Calculated properties

MS0 run on AlIn₅As₄Sb₂ (No. 1), neutral vacancy on the arsenic sublattice (site 1 of 4), 24-site supercell finished: calculated gap between filled and empty levels = 0.000 eV
HSE run on CdPb₃Te₄ (No. 65), lithium at the lead position (site 2 of 2), 1 out of 12 finished: calculated gap between filled and empty levels = 0.000 eV
r²SCAN run on In2Ga5Sb7 (Cm) finished: calculated gap between filled and empty levels = 0.191 eV
MS1 run on MoW₃S₂Te₆ (No. 25), scandium at the tungsten position (site 3 of 3), 1 out of 6 finished: calculated gap between filled and empty levels = 0.000 eV
GGA-PBEsol run on Pb4Sn3S7 (C2), Ag substituting for Pb (site 3 of 4), 1 in 8 finished: calculated gap between filled and empty levels = 0.000 eV
GGA-PBEsol run on MnZnAc₂O₆ (No. 12), neutral vacancy on the oxygen sublattice (site 1 of 2), 30-site supercell finished: calculated gap between filled and empty levels = 0.075 eV
LC-ωPBE run on CrCuSrS₃ (No. 11), neutral native copper interstitial, 24-site supercell finished: calculated gap between filled and empty levels = 3.685 eV, net spin moment of the cell = 13 μB, largest spin moment on one atom = 3.317 μB
vdW-DF2 run on Cd7STe6 (R3m), Al substituting for Cd (site 5 of 7), 1 in 21 finished: calculated gap between filled and empty levels = 0.000 eV
GGA-PBEsol run on In₈P₅Sb₃ (No. 6), neutral antimony-on-indium antisite defect (site 6 of 8), 32-site supercell finished: calculated gap between filled and empty levels = 0.000 eV
HSE12s run on Hg₂K₂AsSb (No. 156) finished: calculated gap between filled and empty levels = 0.000 eV
DSH run on Mg2RuH6 (Fm-3m), neutral Ru vacancy, 72-atom cell finished: calculated gap between filled and empty levels = 2.048 eV, net spin moment of the cell = 2 μB, largest spin moment on one atom = 0.137 μB
r²SCAN run on CaF2 (Fm-3m), Nb substituting for Ca, 12.5% Nb (remark: doubtful: the cell's symmetry or starting geometry may have kept it from a lower structure) finished: calculated gap between filled and empty levels = 0.000 eV
HSE06+D3(BJ) run on S₄O₁₅I₂ (No. 1), selenium at the iodine position (site 1 of 2), 16.7% Se substitution finished: calculated gap between filled and empty levels = 2.163 eV, net spin moment of the cell = 1 μB
WC run on fergusonite yttrium orthoniobate, ruthenium at the yttrium position, 1 out of 4 finished: calculated gap between filled and empty levels = 0.283 eV
BEEF-vdW run on Ga₄NAs₂Sb (No. 82), selenium at the antimony position, 1 out of 4 finished: calculated gap between filled and empty levels = 0.000 eV
HISS run on scheelite-type calcium molybdenum oxide, platinum at the molybdenum position, 1 out of 4 finished: calculated gap between filled and empty levels = 2.149 eV, net spin moment of the cell = 2 μB, largest spin moment on one atom = 0.701 μB